According to PET-OMat-S (machine-learned potential), MnFeAl (Fmm2) (remark: doubtful: the cell and its end members may not have kept one structure) has a formation energy referenced to the I4/mmm phases of Mn2Al and Fe2Al of 52.35 meV/atom.